Computed values

Formula, Space group, System, Theory, Volume [Å³ per atom]
trigonal GeSi₅, P3m1, under biaxial strain of +0.75% in the (0001) plane, PBEsol, 20.7